Calculated properties

compound, space group, theory, result
NiMgO2, I41/amd, r²SCAN+U, unsigned quadrupole coupling constant (QCC) of Ni 0.828 MHz; highest Ni NQR frequency 0.414 MHz; main component V_zz of the EFG tensor at O 3.80 ×10²¹ V/m²; asymmetry parameter of the electric field gradient at O 0.96; unsigned quadrupole coupling constant (QCC) of O 2.35 MHz; highest O NQR frequency 0.626 MHz
ZrScCa2O6, P21/c, r2SCAN, unsigned quadrupole coupling constant (QCC) of Sc 5.45 MHz; highest Sc NQR frequency 1.06 MHz; main component V_zz of the EFG tensor at Zr 2.84 ×10²¹ V/m²; asymmetry parameter of the electric field gradient at Zr 0.48; unsigned quadrupole coupling constant (QCC) of Zr 12.1 MHz; highest Zr NQR frequency 3.48 MHz
TiCeAsO2, Cmcm, r2SCAN, unsigned quadrupole coupling constant (QCC) of As 74.4 MHz; highest As NQR frequency 37.2 MHz; main component V_zz of the EFG tensor at O -1.08 ×10²¹ V/m²; asymmetry parameter of the electric field gradient at O 0.53; unsigned quadrupole coupling constant (QCC) of O 0.670 MHz; highest O NQR frequency 0.191 MHz
K2HfAs2O8, P-3, r2SCAN, unsigned quadrupole coupling constant (QCC) of Hf 144 MHz; highest Hf NQR frequency 30.8 MHz; main component V_zz of the EFG tensor at As -6.30 ×10²¹ V/m²; asymmetry parameter of the electric field gradient at As 0.00; unsigned quadrupole coupling constant (QCC) of As 47.4 MHz; highest As NQR frequency 23.7 MHz
Mg2Ni5GaB2, P4/mbm, r2SCAN, unsigned quadrupole coupling constant (QCC) of Ga 12.3 MHz; highest Ga NQR frequency 6.14 MHz; main component V_zz of the EFG tensor at B -0.52 ×10²¹ V/m²; asymmetry parameter of the electric field gradient at B 0.43; unsigned quadrupole coupling constant (QCC) of B 0.512 MHz; highest B NQR frequency 0.264 MHz
YPSe3S, P-1, r²SCAN+rVV10, unsigned quadrupole coupling constant (QCC) of S 28.7 MHz; highest S NQR frequency 14.4 MHz
Cr3B7O13Cl, F-43c, r²SCAN+U, unsigned quadrupole coupling constant (QCC) of Cl 0.090 MHz; highest Cl NQR frequency 0.045 MHz
Ga4Cu4Pd, I4/mmm, r2SCAN, unsigned quadrupole coupling constant (QCC) of Cu 11.3 MHz; highest Cu NQR frequency 6.28 MHz; main component V_zz of the EFG tensor at Ga 1.49 ×10²¹ V/m²; asymmetry parameter of the electric field gradient at Ga 0.94; unsigned quadrupole coupling constant (QCC) of Ga 6.14 MHz; highest Ga NQR frequency 3.50 MHz
Pd4VTi, Pmmm, r2SCAN, unsigned quadrupole coupling constant (QCC) of V 3.00 MHz; highest V NQR frequency 0.620 MHz
CaMgPdGa2, Imm2, r2SCAN, unsigned quadrupole coupling constant (QCC) of Mg 1.75 MHz; highest Mg NQR frequency 0.477 MHz; main component V_zz of the EFG tensor at Pd 7.68 ×10²¹ V/m²; asymmetry parameter of the electric field gradient at Pd 0.14; unsigned quadrupole coupling constant (QCC) of Pd 123 MHz; highest Pd NQR frequency 36.6 MHz
Ga2CoMg8, C2/m, r2SCAN, unsigned quadrupole coupling constant (QCC) of Ga 14.9 MHz; highest Ga NQR frequency 8.12 MHz
gamma-NH4Br, P4/nmm, r²SCAN+rVV10, unsigned quadrupole coupling constant (QCC) of H 0.196 MHz; highest H NQR frequency 0.147 MHz; main component V_zz of the EFG tensor at Br -0.91 ×10²¹ V/m²; asymmetry parameter of the electric field gradient at Br 0.00; unsigned quadrupole coupling constant (QCC) of Br 6.76 MHz; highest Br NQR frequency 3.38 MHz